Simulation summary

compound; symmetry; case; method; result
tetragonal TaWSe; P4/nmm; -; optB86b-vdW; "density 13.36 g/cm³; energy above the lowest-energy combination of other phases 182 meV atom⁻¹; D(E_F) 0.56 per eV per atom"
hexagonal Ta4GeC3; P63/mmc; -; r2SCAN+rVV10; magnetic moment per atom 0.00 μ_B/atom
trigonal Y2TaC2; P-3m1; -; r2SCAN+D4; cell volume per atom 16.9 Å³ per atom
orthorhombic lead magnesium tungstate (Pb2MgWO6); Pnma; -; DD-RSH-CAM with spin-orbit coupling; calculated bandgap 4.00 eV
triclinic LaMg5Sb9Se9S11; P1; -; DFT-r2SCAN; "density 4.17 g/cm³; energy above the lowest-energy combination of other phases 28 meV atom⁻¹; cohesive energy 3.41 eV atom⁻¹"
trigonal La14Ti12O45; P312; -; r2SCANh; formation energy from the elements -3.65 eV atom⁻¹
tetragonal BaLa2CoS5; I4/mcm; -; DFT-HSE06; "calculated E_g^dir 2.50 eV; calculated band-gap energy (incl. SOC) 2.44 eV"
CoGa; P-31m; (10-10) surface; DFT-r2SCAN; WF 4.57 eV